[DFT-r2SCAN] low-density amorphous InGaZnO4 (5.24 g/cm³), Zn atom (with a share of the trapped electrons; neighbours O at 1.94, 1.97 and 2.12 Å; nearest metal Ga at 2.47 Å; 1.73 Å from the defect) at an O vacancy holding one H (charge -1; as H on metal; the missing O was bonded to 1 In, 1 Ga and 1 Zn; nearest metals Ga at 1.5 Å, Zn at 1.7 Å, In at 2.3 Å, Zn at 3.0 Å and Zn at 3.3 Å) (remark: such values missed their lab check; a learned potential made the glass; it may ionize in a larger cell; metals trap two of the electrons, and in HSE06 such forms are almost never as stable as charge +1): C_Q(⁶⁷Zn) = -18.3 MHz, asymmetry parameter η of the electric field gradient tensor = 0.80
[r2SCAN on r2SCAN+rVV10 geometries] pristine Ta(110), C atom (bonded to H and 2 C, and to 2 Ta of the surface; C-C 1.45 to 1.50 Å, C-surface Ta 2.35 to 2.42 Å) of intact adsorbed pyridine, coverage 0.81 per nm²: Q_Bader of C (ground state) = -0.40 e, Bader charge of C with the core hole (hole charge included) = -1.28 e, screening electrons gained by the adsorbate with the core hole (Bader count, which overstates charge transfer) = 0.78
[LAK on r2SCAN geometries] In-Ga-Zn oxide (amorphous, 2:3:1 metal atomic ratio), O atom (bonded to 3 Ga at 1.88 to 1.89 Å), defect-free, quenched sample 3 (remark: such values missed their lab check; a learned potential made the glass): nuclear quadrupole coupling constant C_Q of ¹⁷O = 5.26 MHz
[r2SCAN+rVV10] freestanding (001)-oriented monoclinic HfO2 (P21/c) thin film with a thickness of 6 cation layers, 2×1 cell, bare, doped with 1 Ce for Hf per 53 Å² cell, dopants in the outermost cation layer (remark: not checked against measurements): incorporation energy per Ce dopant from fluorite-structure CeO2, with monoclinic HfO2 as by-product = -0.510 eV per Ce, Δ(E_vac,near − E_vac,far) on doping (faces near to and far from the dopants) = -0.72 eV
[DFT-r2SCAN] amorphous indium gallium oxide with an atomic In:Ga ratio of 1:2, In atom (bonded to 5 O; 2.94 Å from the defect) at an O vacancy (charge +2; the missing O was bonded to 2 In and 1 Ga; nearest metals In at 2.1 Å, Ga at 2.2 Å, In at 2.5 Å, In at 2.9 Å and In at 3.1 Å) (remark: such values missed their lab check, which had only other elements; a learned potential made the glass; includes a lasting rearrangement of the glass): ¹¹⁵In quadrupolar coupling constant C_Q = 141 MHz, asymmetry parameter η of the electric field gradient tensor = 0.62
[harmonic transition-state theory on r2SCAN+rVV10//rev-vdW-DF2] reaction SiH2Cl2* → SiH2Cl* + Cl* on Si-terminated PtSi(011) (axes b < a < c) precovered with 6.3 Cl per nm², 1.58 nm² cell (remark: the same calculation in rev-vdW-DF2 missed its lab check on clean surfaces' barriers; the surface itself rearranges; the barrier may be too high, as the path starts above the reactants' lowest state; the layer rearranges into a higher form than its reference, and a lower one may exist): decadic logarithm of the forward rate coefficient in s⁻¹ at 200 °C = -13.1, decadic logarithm of the forward rate coefficient in s⁻¹ at 300 °C = -8.8, decadic logarithm of the forward rate coefficient in s⁻¹ at 400 °C = -5.8
[r2SCAN ΔSCF on r2SCAN+rVV10 geometries] α-cristobalite SiO2(101) with 4.9 single silanols per nm², surface O atom (bonded to H and Si, and to In of the adsorbate; level with the adsorbate-free surface's top heavy atom) beside the adsorbed product of the step O-InEt2* + O3 → O-InEt(OOOEt)* (earlier: InEt3 binds at O-H and loses Et as C2H6), coverage 0.61 per nm² (remark: its lab check passed, but had no case like this; the product may have lower forms): O 1s binding energy (referenced to the vacuum level of the adsorbate-free surface, calibrated to one measured line) = 539.28 eV, O 1s BE shift from the substrate signal = 1.31 eV, O 1s XPS shift due to initial-state effects, measured from the substrate's own peak = 1.16 eV, final-state relaxation term in BE(O 1s) − BE(substrate O 1s) = 0.15 eV
[r2SCAN+rVV10] GaAlSb2 [P-4m2], substitutional platinum on the gallium site (PtGa), an ordered alloy (remark: this charge state isn't settled): platinum Bader net charge at a total defect charge of +1 = -0.72 e, platinum Bader net charge at a total defect charge of -1 = -0.81 e
[DD-RSH-CAM] rock-salt PbSe [Fm-3m], La on Pb's site (remark: a further charge may be stable; this method missed its lab check): max. stable charge state q = 1 e, lowest thermodynamically stable charge state = 0.00 e
[RPBE on rescaled rev-vdW-DF2 geometries] interstitial H in the subsurface of Si-terminated Mo3Si(110), the most weakly bound atom of an adsorbed layer of 10.3 H atoms/nm² (7 per cell), with the others left on the surface, most stable site 2.15 to 4.3 Å deep (remark: the same calculation in rev-vdW-DF2 missed its lab check on pure metals): energy difference ΔE with respect to H at the surface adsorption site = 1.09 eV
[HSE06 ΔSCF on r2SCAN geometries] zinc-blende SiGe [F-43m], Ir on Si's site, an ordered alloy, charge -1, atom: Ge with 3 Si at 2.37 Å and 1 Ir at 2.38 Å, 2.4 Å from the defect (remark: such values missed their lab check; metastable, as the same atoms form a lower defect; the ground state's spin is unsure; one k-point can split like atoms by about 0.3 eV): binding-energy shift of the Ge 2p photoemission peak from its position in the defect-free material = -0.96 eV
[PBEsol on rescaled r2SCAN geometries] excess hydrogen atom in a-TaC, in one cell, at the highest saddle of the easiest endless path, with nearby atoms C 1.41, Ta 1.94, Ta 1.95, Ta 2.36 Å away, without zero-point energy (remark: not checked against measurements; for H in metallic glasses such barriers are mostly above the measured ones; a learned potential made the glass): permeation activation energy (per atom, referenced to gas-phase H2) = 0.86 eV, diffusivity activation energy (E_a) = 1.36 eV
[r2SCAN ΔSCF on r2SCAN+rVV10 geometries] hydroxylated (-111) face of monoclinic-phase ZrO2 bearing 4.5 bridging OH groups per square nanometer, P atom (bonded to 3 H, and to Zr of the surface) of intact adsorbed PH3, coverage 0.75 per nm² (remark: not checked against measurements): P 2p3/2 binding energy shift relative to P bonded to 3 H in gas-phase PH3 = -0.86 eV, initial-state component of the P 2p3/2 binding energy shift with respect to P coordinated by 3 H atoms in gaseous PH3 = 0.69 eV, electronic relaxation part of the phosphorus 2p3/2 XPS shift, referenced to P attached to 3 H in PH3 vapour = -1.55 eV
[DFT-HSE06] baddeleyite-type hafnia, complex formed by substitutional silicon on the hafnium site and an oxygen vacancy (SiHf–VO), on the O site with 3 Hf neighbours at a mean 2.08 Å, net spin 1 μB at charge +1 and 0 μB at charge 0, in a metastable form at charge 0 (remark: one charge is never the lowest (negative U); such barriers missed their lab check, and real ones can be far lower): electron capture barrier E_b (classical, CCD, initial charge state q = +1) = 0.00 eV, E_b (Marcus), electron capture, q = +1 = 0.01 eV
[PBEsol ΔSCF on r2SCAN+rVV10 geometries] hydroxylated rutile SnO2(110), with 4.7 terminal OH and 4.7 bridging OH per nm², C atom (in CH3Ga; bonded to 3 H and Ga) of the adsorbed product of the step O-H* + O-GaMe2* → (O)2GaMe* + CH4 (earlier: GaMe3 binds at O-H and loses Me as CH4), coverage 0.78 per nm² (remark: its lab check passed, but had no case like this; the product may have lower forms): C 1s binding energy (referenced to the vacuum level of the adsorbate-free surface, calibrated to one measured line) = 289.13 eV
[rev-vdW-DF2] uncovered (10-10) surface of hexagonal wurtzite-type ZnO, ordered monolayer of the thiol C12H10S (R-SH → RS* + H*, R = biphenyl-4-yl, H* on a surface anion), 2.98 molecules per nm², 1 per cell: mean count of surface attachment bonds = 2 per molecule, average adsorbate–substrate bond length d(S–Zn) = 2.41 angstrom
[transition-state theory on RPBE//r2SCAN+rVV10] pristine InAs(110), etch step CH2F2(g) → CH2F (on 1 As) + F (on 1 In) (CH2F2 breaking its C-F bond), 1.57 nm² cell (remark: not checked against measurements): log10 reaction rate (s⁻¹ per free site, from gas, 1 Torr, 25 °C) = -18.0, log10 reaction rate (s⁻¹ per free site, from gas, 1 Torr, 250 °C) = -9.5, log10 reaction rate (s⁻¹ per free site, from gas, 1 Torr, 600 °C) = -4.7
[rev-vdW-DF2] single Pt adatom on one-layer MoTe2, unreacted with the surface (remark: the same calculation in r2SCAN+rVV10 missed its lab check; the program warned about an electronic state): binding energy relative to the free atom (positive = bound) = 3.51 eV
[DFT-r2SCAN] P-4m2 GaAlAs2 doped with 1.4×10²¹ cm⁻³ Cd (12.5% of the Al sites), ordered alloy, periodic array of neutral dopants, at the undoped r2SCAN lattice, site symmetry -42m (remark: not checked against measurements): average Cd nearest-neighbor distance = 2.580 angstrom, Cd off-centering distance = 0.00 angstrom, average first-shell distance around the replaced atom in the undoped lattice = 2.454 angstrom
[RPBE] migration of H atoms through the bulk molybdenum lattice (remark: the same calculation in r2SCAN missed its lab check): energy of substitutional H relative to the lowest-energy H configuration there = 1.80 eV, energy difference between interstitial H and the most stable state of H there = 0.00 eV
[HSE06-D3(BJ)//r2SCAN+rVV10] α-AlF3(01-12) at its sixfold site, reaction Al* + 3 F* + CH3SH(g) → Al vacancy + AlF2(SCH3)(g) + HF(g) at a top Al atom (originally bonded to 6 F), 1.92 nm² cell (remark: r2SCAN+rVV10 missed its lab check on which materials etch): energy change of the overall reaction per etched atom = 5.93 eV
[transition-state theory with Eckart tunneling on PW6B95-D3(BJ)//ωB97X-D3(BJ)] CpTa(CO)4 + HBr gas-phase protolysis to TaBr(CO)4 + CpH (remark: the same calculation in ωB97M-V missed its lab check on rates): log10(k_∞/cm³ molecule⁻¹ s⁻¹) at 100 °C = -33.1, log10(k_∞/cm³ molecule⁻¹ s⁻¹) at 200 °C = -29.0, log10(k_∞/cm³ molecule⁻¹ s⁻¹) at 300 °C = -26.3, log10(k_∞/cm³ molecule⁻¹ s⁻¹) at 400 °C = -24.4
[optB88-vdW//rev-vdW-DF2] the reaction HI* → H* + I* on Rh(111) precovered with 1.9 (MeCp) per nm², 1.57 nm² cell (remark: the same calculation in rev-vdW-DF2 missed its lab check on clean surfaces' barriers; a bond is so stretched that an adsorbate may be little more than its pieces; includes a transfer of charge that depends on the cell, and is probably overstated; the saddle is mainly another motion than the bond's breaking): forward barrier E_a,fwd, referenced to the adsorbed reactant = 0.18 eV
[DFT-r2SCAN] substitutional Bi at the Σ7 (321)[-111] symmetric tilt grain boundary in fcc Au, one Bi atom per 0.32 nm² of boundary, pulled along its normal at 0 K with the lateral lattice held, 44-site bicrystal 5.1 Å across at its narrowest with boundaries 12 Å apart, strain counted from the clean bicrystal's length, tension positive: normal component of stress at 12% extension = 4.9 GPa, normal component of stress at 15% extension = 6.0 GPa, normal component of stress at 18% extension = 5.7 GPa